Task: estimate the PBEsol result for Ni₂AgCu₅(1 1 0) surface (Pmm2) (film thickness 8.3 Å).
Answer: density of states within about 0.2 eV of the Fermi level 0.582 states/eV per atom

Q: What does HSE06 give for Y₂Cu₆Al(112̄0) surface (P3̄m1) (film thickness 10.7 Å)?
A: The density of states within about 0.2 eV of the Fermi level is 0.450 states/eV per atom.

Q: What does r2SCAN+SOC give for Zr₂NbPd(1 1 0) surface (P4/mmm) (film thickness 9.5 Å)?
A: The density of states within about 0.2 eV of the Fermi level is 1.121 states/eV per atom.

Q: What does SCAN+rVV10 give for Au₂Cu₃Al₂(0 0 1) surface (C2/m) (film thickness 18.9 Å)?
A: The density of states within about 0.2 eV of the Fermi level is 0.307 states/eV per atom.

Q: What does HSE06 give for TlNi3O6 (C2/m)?
A: The density of states within about 0.2 eV of the Fermi level is 0.465 states/eV per atom.

Q: What does PBEsol give for the (100) surface of La2Cr2CSi2 (I4/mmm) (6.0 Å film) (remark: doubtful)?
A: The density of states within about 0.2 eV of the Fermi level is 0.869 states/eV per atom.

Q: What does HISS give for the (10-10) surface of LaRuIn (P-62m) (6.4 Å film)?
A: The density of states within about 0.2 eV of the Fermi level is 0.288 states/eV per atom.

Q: What does r2SCAN give for the (100) surface of CoSi (P21/c) (7.6 Å film)?
A: The density of states within about 0.2 eV of the Fermi level is 0.456 states/eV per atom.

Task: estimate the r2SCAN result for IrNiSi (P4/nmm).
Answer: density of states within about 0.2 eV of the Fermi level 0.769 states/eV per atom

Q: What does PBEsol give for PtAuAg₂(112̄0) surface (R3̄m) (film thickness 4.2 Å) (remark: doubtful)?
A: The density of states within about 0.2 eV of the Fermi level is 0.609 states/eV per atom.

Q: What does PBEsol give for ScTi₃ (Pmmn)?
A: The density of states within about 0.2 eV of the Fermi level is 1.035 states/eV per atom.

Q: What does r2SCAN+SOC give for Ti₃MoPt(0 0 1) surface (Cmcm) (film thickness 8.8 Å)?
A: The density of states within about 0.2 eV of the Fermi level is 0.732 states/eV per atom.

Q: What does r2SCAN+D4 give for hcp Ca (P6₃/mmc)?
A: The density of states within about 0.2 eV of the Fermi level is 1.208 states/eV per atom and the mean Fermi velocity is 4.007 10⁵ m/s.

Task: estimate the PBEsol result for Fe₂CoNi₂(101̄1) surface (R3̄m) (film thickness 8.6 Å).
Answer: density of states within about 0.2 eV of the Fermi level 1.073 states/eV per atom, spin polarisation near the Fermi level -62.26 % and largest spin moment on one atom 2.843 μB

Task: estimate the PBEsol result for Ru₂Si(0 0 1) surface (C2/m) (film thickness 5.4 Å).
Answer: density of states within about 0.2 eV of the Fermi level 1.099 states/eV per atom

Q: What does optB88-vdW give for Au₄InSnSb₂(1 0 0) surface (I4/mmm) (film thickness 8.5 Å) (remark: doubtful)?
A: The density of states within about 0.2 eV of the Fermi level is 0.405 states/eV per atom.

Task: estimate the r2SCAN result for Ti₂MnFe(1 1 0) surface (Fm3̄m) (film thickness 8.3 Å) (remark: doubtful).
Answer: density of states within about 0.2 eV of the Fermi level 0.875 states/eV per atom, spin polarisation near the Fermi level -38.40 % and largest spin moment on one atom 3.389 μB

Q: What does vdW-DF2 give for Ti₃Zn₂Ga(1 0 0) surface (Cmmm) (film thickness 7.9 Å)?
A: The density of states within about 0.2 eV of the Fermi level is 1.219 states/eV per atom.

Task: estimate the r2SCAN result for BaCuSi(1 0 0) surface (P4/nmm) (film thickness 4.2 Å) (remark: doubtful).
Answer: density of states within about 0.2 eV of the Fermi level 0.533 states/eV per atom

Task: estimate the BEEF-vdW result for the (010) surface of Zr3Co2Ga4 (C2/m) (8.1 Å film).
Answer: density of states within about 0.2 eV of the Fermi level 0.787 states/eV per atom

Q: What does MS-PBEl give for Mg₃Y₃PtPd₂(101̄0) surface (P6̄2m) (film thickness 19.0 Å)?
A: The density of states within about 0.2 eV of the Fermi level is 0.760 states/eV per atom.

Q: What does HSE12 give for BaMg₅Ga₂ (Immm)?
A: The density of states within about 0.2 eV of the Fermi level is 0.340 states/eV per atom.

Task: estimate the r2SCAN+SOC result for PdAu₆In₂ (C2/m).
Answer: density of states within about 0.2 eV of the Fermi level 0.284 states/eV per atom

Task: estimate the HSE06+D3(BJ) result for a two-dimensional crystal of NbMo₂S₂Se₄ (Cm) (2L).
Answer: density of states within about 0.2 eV of the Fermi level 0.344 states/eV per atom